Simulation summary

| compound | space group | case | method | remark | result |
|---|---|---|---|---|---|
| AlN | - | B incorporated on the Al sublattice neighboring a H interstitial defect, M_tot = 0 μ_B at q = +1, M_tot = 1 μ_B at q = 0 | DD-r2SCAN + one-dimensional multiphonon theory with HSE06 coupling | one charge is never the lowest (negative U); other routes probably dominate; such values missed their lab check badly, and real capture can be far faster | direct multiphonon capture cross-section at 300 K (electron capture at charge +1) 3.5e-17 cm² |
| Si | - | substitutional Al neighboring substitutional Al, M_tot = 0 μ_B at q = 0, M_tot = 1 μ_B at q = -1 | DD-r2SCAN + one-dimensional multiphonon theory with HSE06 coupling | from an extrapolated curve; such values missed their lab check badly, and real capture can be far faster | direct multiphonon capture cross-section at 300 K (electron capture at charge 0) 1.2e-18 cm²; direct multiphonon capture cross-section at 300 K (hole capture at charge -1) 1.2e-14 cm² |
| monoclinic Ga₂O₃ | - | P incorporated on the O sublattice, on O bonded to 3 Ga at 1.91 Å on average, magnetization 1 μB per cell at charge +2 and 0 μB per cell at charge +1, not the lowest-energy form at charge +1 | DD-r2SCAN + one-dimensional multiphonon theory with HSE06 coupling | one charge is never the lowest (negative U); other routes probably dominate; such values missed their lab check badly, and real capture can be far faster | direct multiphonon capture cross-section at 300 K (electron capture at charge +2) 4.1e-19 cm² |
| 4H-SiC | - | vanadium incorporated on the Si sublattice neighboring a Si vacancy defect, hexagonal and quasi-cubic Si sites, net spin 0 μB at charge +1 and 1 μB at charge 0, metastable configuration at charge +1 | r2SCAN + one-dimensional multiphonon theory with HSE06 coupling | the same atoms are lower as another defect; the spin is unsure; may be a broken-symmetry spin state; one charge would lose its carrier to a band; such values missed their lab check badly, and real capture can be far faster | direct multiphonon capture cross-section at 300 K (hole capture at charge 0) 1.7e-17 cm² |
| InGaZnO₄ | P2/m, no. 10 | Al incorporated on the Zn sublattice neighboring a Ga vacancy defect, cation-ordered cell, M = 1 μB at charge +1, M = 0 μB at charge 0 | DD-r2SCAN + one-dimensional multiphonon theory with HSE06 coupling | one charge is never the lowest (negative U); from an extrapolated curve; other routes probably dominate; such values missed their lab check badly, and real capture can be far faster | direct multiphonon capture cross-section at 300 K (hole capture at charge 0) 1.9e-17 cm² |
| c-In₂O₃ | - | F interstitial defect neighboring a H interstitial defect, M_tot = 1 μ_B at q = +1, M_tot = 0 μ_B at q = 0 | HSE06 + one-dimensional multiphonon theory | the host also self-traps holes; from an extrapolated curve; such values missed their lab check badly, and real capture can be far faster | direct multiphonon capture cross-section at 300 K (hole capture at charge 0) 3.3e-16 cm²; direct multiphonon capture cross-section at 150 K (hole capture at charge 0) 1.4e-16 cm²; direct multiphonon capture cross-section at 450 K (hole capture at charge 0) 4.9e-16 cm²; direct multiphonon capture coefficient at 300 K (hole capture at charge 0) 1.7e-09 cm³/s; activation energy of the capture cross-section near 300 K (hole capture at charge 0) 0.03 eV |
| GaN | - | F incorporated on the N sublattice neighboring Sc incorporated on the Ga sublattice, M_tot = 1 μ_B at q = +1, M_tot = 0 μ_B at q = 0 | DD-r2SCAN + one-dimensional multiphonon theory with HSE06 coupling | one charge is never the lowest (negative U); it has rearranged away from the named sites; near or past the s-wave limit, so it only shows fast capture; such values missed their lab check badly, and real capture can be far faster | direct multiphonon capture cross-section at 300 K (electron capture at charge +1) 1.9e-12 cm² |
| β-Si3N4 | P63/m | Mg on Si's site next to Si on N's site, on the N site with 3 Si neighbours at a mean 1.73 Å, net spin 1 μB at charge +2 and 0 μB at charge +1, in a metastable form at charge +2 | HISS + one-dimensional multiphonon theory with HSE06 coupling | depends on where the coupling is taken; such values missed their lab check badly, and real capture can be far faster | direct multiphonon capture cross-section at 300 K (hole capture at charge +1) 1.9e-20 cm² |
| ferroelectric orthorhombic HfO₂ | - | W incorporated on the Hf sublattice, M_tot = 1 μ_B at q = +1, M_tot = 2 μ_B at q = 0 | r2SCAN + one-dimensional multiphonon theory with HSE06 coupling | from an extrapolated curve; other routes probably dominate; such values missed their lab check badly, and real capture can be far faster | direct multiphonon capture cross-section at 300 K (hole capture at charge 0) 3.2e-24 cm² |